When tetragonal Ge2 Ho1 Ru2 [I4/mmm] is calculated with r2SCAN meta-GGA, the Ho 5d PDOS per atom integrated over occupied states is 1.9, the holmium 5d band centre (filled states only, Fermi level at zero) is -2.71 eV, the Ru 4d PDOS per atom integrated over occupied states is 7.5, the ruthenium 4d band centre (filled states only, Fermi level at zero) is -2.26 eV, the Ge 4s PDOS per atom integrated over occupied states is 1.3 and the germanium 4s band centre (filled states only, Fermi level at zero) is -9.37 eV.
We ran r2SCAN meta-GGA on hexagonal Al1 Cu1 Pd1 Zr1 [P63mc] and found that its Zr 4d PDOS per atom integrated over occupied states is 3.0, its zirconium 4d band centre (filled states only, Fermi level at zero) is -2.38 eV, its Pd 4d PDOS per atom integrated over occupied states is 9.2, its palladium 4d band centre (filled states only, Fermi level at zero) is -4.05 eV, its Cu 3d PDOS per atom integrated over occupied states is 9.7 and its copper 3d band centre (filled states only, Fermi level at zero) is -3.52 eV.
We ran r2SCAN meta-GGA on orthorhombic Ge1 Rh5 Sc6 [Immm] and found that its Sc 3d PDOS per atom integrated over occupied states is 1.8, its scandium 3d band centre (filled states only, Fermi level at zero) is -2.57 eV, its Rh 4d PDOS per atom integrated over occupied states is 8.4, its rhodium 4d band centre (filled states only, Fermi level at zero) is -2.82 eV, its Ge 4s PDOS per atom integrated over occupied states is 1.5 and its germanium 4s band centre (filled states only, Fermi level at zero) is -9.08 eV.
We ran r2SCAN+rVV10 on monoclinic C17H13CuN3O6 [C2] and found that its N 2p PDOS per atom integrated over occupied states is 3.1, its normalized first moment of the occupied N 2p projected density of states about the VBM is -5.62 eV, its H 1s PDOS per atom integrated over occupied states is 0.6, its normalized first moment of the occupied H 1s projected density of states about the VBM is -6.37 eV, its Cu 3d PDOS per atom integrated over occupied states is 9.3 and its normalized first moment of the occupied Cu 3d projected density of states about the VBM is -2.07 eV.
When TiAs2O7 [C2/c] is calculated with r2SCAN meta-GGA, the Ti 3d PDOS per atom integrated over occupied states is 1.9, the normalized first moment of the occupied Ti 3d projected density of states about the VBM is -3.31 eV, the As 4s PDOS per atom integrated over occupied states is 0.5, the normalized first moment of the occupied As 4s projected density of states about the VBM is -8.71 eV, the As 4p PDOS per atom integrated over occupied states is 1.1 and the normalized first moment of the occupied As 4p projected density of states about the VBM is -4.81 eV.
We ran r2SCAN meta-GGA on alpha-La(IO3)3 and found that its La 5d PDOS per atom integrated over occupied states is 1.1, its normalized first moment of the occupied La 5d projected density of states about the VBM is -3.26 eV, its La 4f PDOS per atom integrated over occupied states is 0.2, its normalized first moment of the occupied La 4f projected density of states about the VBM is -2.14 eV, its I 5p PDOS per atom integrated over occupied states is 2.2 and its normalized first moment of the occupied I 5p projected density of states about the VBM is -5.03 eV.
When tetragonal Ir1 Mn2 Ni9 [P4/mmm] is calculated with r2SCAN meta-GGA, the Mn 3d PDOS per atom integrated over occupied states is 5.7, the manganese 3d band centre (filled states only, Fermi level at zero) is -2.66 eV, the Ni 3d PDOS per atom integrated over occupied states is 8.8, the nickel 3d band centre (filled states only, Fermi level at zero) is -2.32 eV, the Ir 5d PDOS per atom integrated over occupied states is 8.1 and the iridium 5d band centre (filled states only, Fermi level at zero) is -3.71 eV.
We ran r2SCAN meta-GGA on orthorhombic C1 Pd1 Ti3 [Imma] and found that its Ti 3d PDOS per atom integrated over occupied states is 2.8, its titanium 3d band centre (filled states only, Fermi level at zero) is -2.15 eV, its Pd 4d PDOS per atom integrated over occupied states is 9.1, its palladium 4d band centre (filled states only, Fermi level at zero) is -3.89 eV, its C 2p PDOS per atom integrated over occupied states is 3.5 and its carbon 2p band centre (filled states only, Fermi level at zero) is -3.60 eV.
When monoclinic Cs2 Np1 S6 Sr2 [C2/m] is calculated with r2SCAN+rVV10, the Cs 5p PDOS per atom integrated over occupied states is 6.0, the normalized first moment of the occupied Cs 5p projected density of states about the VBM is -7.72 eV, the Np 6d PDOS per atom integrated over occupied states is 2.8, the Np 5f PDOS per atom integrated over occupied states is 3.9, the normalized first moment of the occupied Np 5f projected density of states about the VBM is -0.90 eV and the S 3p PDOS per atom integrated over occupied states is 4.9.
When LiMgPd2In2 [P-3m1] is calculated with r2SCAN meta-GGA, the Pd 4d PDOS per atom integrated over occupied states is 9.5, the palladium 4d band centre (filled states only, Fermi level at zero) is -3.33 eV, the In 5s PDOS per atom integrated over occupied states is 1.2, the indium 5s band centre (filled states only, Fermi level at zero) is -6.16 eV, the In 5p PDOS per atom integrated over occupied states is 2.5 and the indium 5p band centre (filled states only, Fermi level at zero) is -3.06 eV.
We ran r2SCAN meta-GGA on hexagonal Al3 Co1 Ni1 Rh1 Zr3 [P-6] and found that its Zr 4d PDOS per atom integrated over occupied states is 3.0, its zirconium 4d band centre (filled states only, Fermi level at zero) is -2.33 eV, its Co 3d PDOS per atom integrated over occupied states is 7.8, its cobalt 3d band centre (filled states only, Fermi level at zero) is -2.04 eV, its Ni 3d PDOS per atom integrated over occupied states is 8.9 and its nickel 3d band centre (filled states only, Fermi level at zero) is -2.26 eV.
When Tb3Cu4Ge4 [Immm] is calculated with r2SCAN meta-GGA, the Ge 4p PDOS per atom integrated over occupied states is 3.2 and the germanium 4p band centre (filled states only, Fermi level at zero) is -2.88 eV.
When Ni9Se8 [Fm-3m] is calculated with r2SCAN meta-GGA, the Ni 3d PDOS per atom integrated over occupied states is 8.8, the nickel 3d band centre (filled states only, Fermi level at zero) is -2.28 eV, the Se 4p PDOS per atom integrated over occupied states is 4.5 and the selenium 4p band centre (filled states only, Fermi level at zero) is -4.69 eV.
When triclinic Ca3 La2 O12 Sb2 Sr1 [P1] is calculated with r2SCAN meta-GGA, the La 5d PDOS per atom integrated over occupied states is 1.2, the normalized first moment of the occupied La 5d projected density of states about the VBM is -2.02 eV, the La 4f PDOS per atom integrated over occupied states is 0.2, the normalized first moment of the occupied La 4f projected density of states about the VBM is -1.22 eV, the Sb 5s PDOS per atom integrated over occupied states is 0.7 and the normalized first moment of the occupied Sb 5s projected density of states about the VBM is -6.97 eV.
When tetragonal Al4 Ca2 Mg1 Pt3 [P-4m2] is calculated with r2SCAN meta-GGA, the Pt 5d PDOS per atom integrated over occupied states is 9.2, the platinum 5d band centre (filled states only, Fermi level at zero) is -3.82 eV, the Al 3p PDOS per atom integrated over occupied states is 2.5 and the aluminum 3p band centre (filled states only, Fermi level at zero) is -3.08 eV.
When rhombohedral MgHPO3·6H2O [R3] is calculated with r2SCAN+rVV10, the H 1s PDOS per atom integrated over occupied states is 0.4, the normalized first moment of the occupied H 1s projected density of states about the VBM is -6.06 eV, the P 3p PDOS per atom integrated over occupied states is 1.5, the normalized first moment of the occupied P 3p projected density of states about the VBM is -4.61 eV, the O 2p PDOS per atom integrated over occupied states is 5.1 and the normalized first moment of the occupied O 2p projected density of states about the VBM is -2.99 eV.
We ran r2SCAN meta-GGA on orthorhombic Ir5 La1 P2 [Immm] and found that its La 5d PDOS per atom integrated over occupied states is 2.2, its lanthanum 5d band centre (filled states only, Fermi level at zero) is -3.24 eV, its La 4f PDOS per atom integrated over occupied states is 0.3, its lanthanum 4f band centre (filled states only, Fermi level at zero) is -1.83 eV, its Ir 5d PDOS per atom integrated over occupied states is 7.9 and its iridium 5d band centre (filled states only, Fermi level at zero) is -3.21 eV.
We ran r2SCAN+rVV10 on RbPdTe [C2/m] and found that its Rb 4p PDOS per atom integrated over occupied states is 6.0, its rubidium 4p band centre (filled states only, Fermi level at zero) is -11.77 eV, its Pd 4d PDOS per atom integrated over occupied states is 9.4, its palladium 4d band centre (filled states only, Fermi level at zero) is -2.54 eV, its Te 5s PDOS per atom integrated over occupied states is 1.8 and its tellurium 5s band centre (filled states only, Fermi level at zero) is -11.34 eV.
We ran r2SCAN+U on monoclinic Ni1 O10 P2 Ti2 [P21/c] and found that its O 2p PDOS per atom integrated over occupied states is 5.0 and its normalized first moment of the occupied O 2p projected density of states about the VBM is -3.00 eV.
We ran r2SCAN meta-GGA on V3Sb(PO4)6 [P1] and found that its P 3p PDOS per atom integrated over occupied states is 1.0, its normalized first moment of the occupied P 3p projected density of states about the VBM is -6.74 eV, its O 2p PDOS per atom integrated over occupied states is 4.9 and its normalized first moment of the occupied O 2p projected density of states about the VBM is -4.48 eV.
We ran r2SCAN+rVV10 on monoclinic Bi1 Ga1 Te3 [P21/m] and found that its Te 5s PDOS per atom integrated over occupied states is 1.8, its normalized first moment of the occupied Te 5s projected density of states about the VBM is -10.95 eV, its Te 5p PDOS per atom integrated over occupied states is 4.3 and its normalized first moment of the occupied Te 5p projected density of states about the VBM is -2.42 eV.
When rhombohedral Ca1 O3 Sb1 [R3] is calculated with r2SCAN meta-GGA, the Sb 5s PDOS per atom integrated over occupied states is 1.2, the normalized first moment of the occupied Sb 5s projected density of states about the VBM is -7.36 eV, the Sb 5p PDOS per atom integrated over occupied states is 1.2, the normalized first moment of the occupied Sb 5p projected density of states about the VBM is -4.96 eV, the O 2p PDOS per atom integrated over occupied states is 5.1 and the normalized first moment of the occupied O 2p projected density of states about the VBM is -3.30 eV.
When monoclinic Li4 Ni1 O16 P4 V3 [Pm] is calculated with r2SCAN+U, the Ni 3d PDOS per atom integrated over occupied states is 8.2, the normalized first moment of the occupied Ni 3d projected density of states about the VBM is -4.98 eV, the V 3d PDOS per atom integrated over occupied states is 3.5, the normalized first moment of the occupied V 3d projected density of states about the VBM is -0.86 eV, the P 3p PDOS per atom integrated over occupied states is 1.1 and the normalized first moment of the occupied P 3p projected density of states about the VBM is -8.23 eV.
We ran r2SCAN meta-GGA on tetragonal Cu2 Nb1 Si4 V1 [P4mm] and found that its Nb 4d PDOS per atom integrated over occupied states is 4.7, its niobium 4d band centre (filled states only, Fermi level at zero) is -2.90 eV, its V 3d PDOS per atom integrated over occupied states is 4.2, its vanadium 3d band centre (filled states only, Fermi level at zero) is -2.13 eV, its Cu 3d PDOS per atom integrated over occupied states is 9.7 and its copper 3d band centre (filled states only, Fermi level at zero) is -4.09 eV.